Compound & Symmetry & System & Method & Remark & Result & measured \\
\hline
CsRbKIrBr6 & F-43m & - & MS-PBEl & - & mean atomic volume 37.5 Å³/atom & - \\
VSnS$_2$Se$_2$ & No. 164 & on the lattice of NbSnS2Se2 & hybrid DFT (HSE06) & - & max. atomic spin moment m$_s$ 1.394 μ_B & - \\
LaLu$_3$Te$_4$F$_4$ & No. 44 & - & DFT-LDA & - & computed VBM–CBM gap 0.80 eV & - \\
InAl$_2$As$_2$Bi & No. 6 & on the lattice of InAl2As2Sb & hybrid DFT (HSE06) & - & computed minimum vertical band gap 0.273 eV & - \\
AgAl$_6$ & No. 12 & on the lattice of CuAl6 & hybrid DFT (HSE06) & - & computed VBM–CBM gap 0.00 eV & - \\
Cs$_2$RbMg$_3$H$_9$ & No. 166 & -3% uniaxial strain along [11-20], other dimensions held & SG4 & - & computed minimum vertical band gap 3.383 eV & - \\
ordered Mg$_{0.8}$Hg$_{0.2}$S & No. 160 & - & PET-MAD-S 1.6 (machine-learned potential) & - & arithmetic mean of the Voigt and Reuss shear moduli 18.97 GPa; Young's modulus E in the Hill approximation 51.26 GPa; elastic stiffness coefficient c$_{11}$ 88.40 GPa; elastic stiffness coefficient c$_{12}$ 44.89 GPa; elastic stiffness coefficient c$_{13}$ 38.24 GPa; elastic stiffness coefficient c$_{33}$ 96.36 GPa & - \\
ZrMo$_5$ & No. 123 & - & DFT (PBEsol) & - & lowest zone-center optical phonon frequency (negative if imaginary) 94.78 1/cm & - \\
Ga$_5$AlAs$_4$Sb$_2$ & No. 25 & - & DFT-LDA & doubtful: it includes the strain energy of another functional's geometry & enthalpy of formation -0.25 eV per atom & - \\
ordered PtSe$_{0.25}$S$_{0.75}$ & No. 121 & - & DFT-LDA & - & mean atomic volume 18.6 Å³/atom & - \\
Cd2Sn2P3Sb & C2 & - & DFT (r2SCAN) & - & enthalpy of formation -0.13 eV per atom & - \\
HfTiSi & P4/nmm & - & hybrid DFT (HSE06) & - & N(E) within ~0.2 eV of E$_F$ 0.618 states/eV per atom & - \\
Cs$_2$KCuF$_6$ double perovskite & - & -2.4% biaxial strain in the (111) plane & WC & - & max. atomic spin moment m$_s$ 1.044 μ_B; E$_{strain}$ 4.067 meV per atom; mean in-plane normal stress in the tension-positive convention -1.555 GPa & - \\
LaGe$_2$ & No. 166 & - & DFT (r2SCAN) & - & bulk resistivity at room temperature 41.8 μΩ·cm & LaGe2 (phase not stated): resistivity = 87 μΩ cm (298 K) \\
Sn4PbTe5 & I4 & - & PET-OMat-S (machine-learned potential) & without LO-TO splitting & highest-frequency Γ mode without LO–TO splitting 100 1/cm & - \\
L12 Cu$_3$Ag & - & - & DFT (PBEsol) & - & orientationally averaged unscreened plasma frequency 8.234 eV; product of resistivity and electron mean free path, averaged over directions 7.845 10⁻¹⁶ Ω m²; Voigt-Reuss-Hill Poisson ratio ν$_{VRH}$ 0.348; longitudinal acoustic velocity (polycrystalline average) 4.752 km s⁻¹; shear sound speed (polycrystalline) 2.292 km s⁻¹; Debye temperature (elastic) 328.7 K & - \\
MnIrCoPb & No. 216 & at 12 GPa & LAK & - & mean atomic volume 15.1 Å³/atom & - \\
Ta$_2$CrFe & No. 225 & +3% biaxial strain in the (001) plane, other dimensions held & hybrid DFT (HSE06) & - & lowest zone-center optical phonon frequency (negative if imaginary) 147.7 1/cm & - \\
ordered LiPbP$_{0.5}$Sb$_{0.5}$ & No. 160 & - & DFT-LDA & - & enthalpy of formation -0.17 eV per atom & - \\
ordered Cd$_{0.25}$Zn$_{0.75}$Te & No. 115 & - & CAM-B3LYP & - & computed minimum vertical band gap 4.409 eV & - \\
V$_5$Pd & No. 65 & - & DFT (PBEsol) & - & N(E) within ~0.2 eV of E$_F$ 0.899 states/eV per atom; arithmetic mean of the Voigt and Reuss shear moduli 79.84 GPa; Young's modulus E in the Hill approximation 212.2 GPa; Voigt-Reuss-Hill Poisson ratio ν$_{VRH}$ 0.329; longitudinal acoustic velocity (polycrystalline average) 6.419 km s⁻¹; shear sound speed (polycrystalline) 3.241 km s⁻¹ & - \\
ordered LaAlSe$_{0.5}$S$_{1.5}$ & No. 8 & - & hybrid DFT (HSE06) & - & enthalpy of formation -1.63 eV per atom & - \\
La$_2$Ge$_2$Se & No. 166 & - & DFT (r2SCAN) & without LO-TO splitting & highest-frequency Γ mode without LO–TO splitting 167 1/cm & - \\
TiPtPd$_2$ & No. 123 & - & mBEEF & - & N(E) within ~0.2 eV of E$_F$ 0.272 states/eV per atom; Fermi-surface average of v$_F$ 3.065 10⁵ m/s & - \\